First-principles data

| Compound | Theory | Remark | Theoretical band gap of the bottom layer [eV] | Theoretical band gap of the top layer [eV] |
|---|---|---|---|---|
| 1L-CdPSe3/1L-SnS | HSE06 with r2SCAN's spin-orbit shift | - | 2.13 | 2.37 |
| 1L-MgCl2/1L-MoSeTe | HSE06 with r2SCAN's spin-orbit shift | - | 1.59 | 7.44 |
| GeSe on InSe | HSE06 with r2SCAN's spin-orbit shift | - | 2.39 | 1.82 |
| CH on PtSe2 | HSE06 with r2SCAN's spin-orbit shift | - | 1.74 | 4.32 |
| 1L-PtTeS/1L-BiOI | HSE06 with r2SCAN's spin-orbit shift | - | 2.01 | 1.23 |
| 1L-Mg(OH)2/1L-GaS | HSE06 with r2SCAN's spin-orbit shift | - | 3.30 | 4.69 |
| 1L-W0.25Mo0.75Se2/1L-PtSe2 | HSE06 with r2SCAN's spin-orbit shift | - | 1.74 | 1.78 |
| 1L-PtSeS/1L-PtSTe | HSE06 with r2SCAN's spin-orbit shift | - | 1.23 | 2.11 |
| 1L-WSeTe/1L-W0.25Mo0.75Te2 | HSE06 with r2SCAN's spin-orbit shift | - | 1.33 | 1.49 |
| 1L-LaOBr/1L-BiOI | HSE06 with r2SCAN's spin-orbit shift | - | 2.01 | 5.54 |
| 1L-MoSeTe/1L-WSTe | HSE06 with r2SCAN's spin-orbit shift | - | 1.65 | 1.59 |
| 1L-HfS2/1L-ZnPS3 | HSE06 with r2SCAN's spin-orbit shift | - | 3.43 | 2.01 |
| 1L-MgAl2Se4/1L-BiOBr | HSE06 with r2SCAN's spin-orbit shift | - | 3.08 | 2.10 |
| 1L-CdCl2/1L-PtTe2 | HSE06 with r2SCAN's spin-orbit shift | - | 0.646 | 5.39 |
| 1L-W0.25Mo0.75Te2/1L-In2Se3-oct | HSE06 with r2SCAN's spin-orbit shift | unreliable, as it has next to no gap | 1.50 | 1.33 |
| 1L-CaI2/1L-ZrSe3 | HSE06 with r2SCAN's spin-orbit shift | - | 1.22 | 4.65 |
| 1L-In2Se3-tet/1L-SnSb2Te4 | HSE06 with r2SCAN's spin-orbit shift | - | 0.585 | 1.50 |
| 1L-ZrNI/1L-InSe | HSE06 with r2SCAN's spin-orbit shift | - | 2.39 | 1.17 |
| 1L-PtSTe/1L-W0.75Mo0.25S2 | HSE06 with r2SCAN's spin-orbit shift | - | 2.05 | 1.23 |
| 1L-HfSSe/1L-W0.25Mo0.75Te2 | HSE06 with r2SCAN's spin-orbit shift | - | 1.33 | 1.41 |
| 1L-CaI2/1L-GeS | HSE06 with r2SCAN's spin-orbit shift | - | 2.38 | 4.65 |
| BiOCl on PdS2 | HSE06 with r2SCAN's spin-orbit shift | - | 2.21 | 3.51 |
| 1L-PdS2/1L-MoSSe | HSE06 with r2SCAN's spin-orbit shift | - | 1.94 | 2.21 |
| 1L-BiTeBr/1L-HgI2 | HSE06 with r2SCAN's spin-orbit shift | - | 2.56 | 1.41 |